Computed values

Calculations on polar orthorhombic (Pca21) Hf0.5Zr0.5O2 with Sn on 6.25% of the cation sites ((001) film at -2% biaxial strain, one quasi-random Hf15Zr15Sn2O64 cell) with r2SCAN+rVV10 yield a mean Sn bond length of 2.107 Å.